Computed values

- film of NiSb (101̄0) on monoclinic HfO₂ (101̄), fit 2: r²SCAN+rVV10 (remark: this method failed a lab check: work of separation) work of separation 0.686 J/m²